Calculated properties

Formula  Symmetry  Theory  D(E_F) [per eV per atom]
Y6C2ON2  C2/m  r²SCAN  0.28
intermetallic ZrCu2Zn  F-43m  r²SCAN  0.34
intermetallic La3Rh2AgIn3  P-62m  r²SCAN  0.67
TiTa2NbC4 (titanium tantalum niobium carbide)  P2/m  r²SCAN  0.32